Simulation summary

With DFT-PBE, we obtain for cubic Ca<sub>2</sub>Ge (remark: without LO-TO splitting) a highest-frequency Γ mode without LO–TO splitting of 185 cm⁻¹.
With PBE+D3(BJ), we obtain for Cl6 Ti1 V1 (P-31m, #162) (+1.6% axial strain in the [0001] direction) a V/N of 23.7 Å^3/atom.
Calculations on ordered Hf<sub>0.5</sub>Ti<sub>0.5</sub>Si (Pmc2<sub>1</sub>, #26) (-1% axial strain in the [010] direction) with DFT-PBEsol yield a d<sub>max</sub> from Ti to its first coordination shell of 2.786 angstrom and an average transverse strain of 0.240 %.
With LAK, we obtain for Cd1 O4 Sc2 (Fd-3m, #227) (remark: doubtful) a hole eff. mass (directional harmonic avg.) of 0.996 m_0.
Calculations on Ca2 Fe1 O6 P1 (Cmc2<sub>1</sub>, #36) with DFT-r2SCAN yield a highest spin moment of any atom of 4.040 μ_B.
With DFT-PBEsol, we obtain for Al2 Lu1 O6 Y1 (P-3m1, #164) (biaxially strained by -3.6% in the (0001) plane, cell otherwise fixed) a minimum optical phonon frequency ω<sub>min</sub> at the Γ point (imaginary modes negative) of 98.28 cm⁻¹.
Calculations on SC16 AlAs with PET-OMat-S (machine-learned potential) yield a Hill shear modulus of 36.93 GPa, a modulus of elasticity (Hill average) of 92.94 GPa, an elastic stiffness coefficient c<sub>11</sub> of 113.0 GPa, an elastic stiffness coefficient c<sub>12</sub> of 39.60 GPa, an elastic stiffness coefficient c<sub>44</sub> of 37.08 GPa and a ν<sub>H</sub> of 0.258. In the lab, AlAs (F-43m) shows a shear modulus of 44 GPa and a Young's modulus of 116 GPa. In the lab, AlAs (zincblende, F-43m) shows a Poisson's ratio of 0.3.
With rev-vdW-DF2, we obtain for Se1 Te1 Zr1 (P6<sub>3</sub>mc, #186) a mass per unit volume of 5.883 g/cm³, a mean NN distance of 2.778 angstrom, a lattice parameter a of 3.793 angstrom, a unit-cell edge length c of 13.49 angstrom and a mean bond length between the Zr site and its 6 nearest neighbours of 2.819 angstrom.
With DFT-PBE, we obtain for TiNbAlC (P-3m1) (+1.5% biaxial strain in the (0001) plane) a V/N of 14.7 Å^3/atom.
With DFT-r2SCAN, we obtain for Al1 Lu1 O3 (P6<sub>3</sub>/mmc, #194) an average electron effective mass of 0.38 m_0.
With PBE+D3(BJ), we obtain for As1 Ga3 Sb2 (Imm2, #44) (remark: doubtful) a Debye temperature from elastic constants of 274.1 K.
With DFT-PBE, we obtain for ordered Sc<sub>0.5</sub>In<sub>0.5</sub>N (P-3m1, #164) (-1.2% axial strain in the [0001] direction) an average transverse strain of 0.239 %.